Simulation summary

α-cristobalite SiO$_{2}$(101) surface with a single-silanol density of 4.9 nm⁻², reaction O-SiMe3* + H → O-SiMe2(CH2)* + H2 (hydrogen abstraction by a radical; following O-H* + SiMe3(NMe2) → O-SiMe3* + HNMe2; the grafted Si is bonded to one O of the surface), 1.63 nm² cell by HSE06-D3(BJ)//r²SCAN+rVV10 (remark: not checked against measurements) → energy barrier measured from the adsorbed state 0.37 eV, E$_{TS}$ relative to separated reactants 0.36 eV, reverse reaction barrier relative to the adsorbed product state 0.41 eV, overall activation energy, largest rise from any state to a later one, with desorption included 0.37 eV
the gas-phase dissociative electron attachment e⁻ + PbO → Pb⁻ + O by ωB97M-V//ωB97X-D3(BJ) (remark: not checked against measurements) → thermochemical threshold E$_{th}$(0 K) 3.45 eV
metal-insulator-metal stack (monoclinic HfO$_{2}$(001), TaC(001) electrodes), Hf atom (bonded to 6 O at 1.98 to 2.17 Å; 3.4 Å into the monoclinic HfO2(001) from the electrode's outer plane) in a stack by DFT-r2SCAN (remark: one small model of the interface) → net atomic charge of Hf from Bader analysis of the ground state 2.66 e, increase in electron population on the core-hole atom from states within about 1 eV of the Fermi energy 0.73
the aqueous cleavage of the Si-O bond of Si(OSiH3)2F-OSiH3 (a cluster model of SiO2) by water (helped by F⁻), 3 further explicit waters, etchant at 1 mol/L, associative path by LC-ωPBE-D3(BJ)/SMD//B3LYP-D4 (remark: this method missed its lab check; the change with temperature is unreliable) → per-bond log10 TST rate (rate in s⁻¹) for 1 M etchant at T = 80 °C 3.4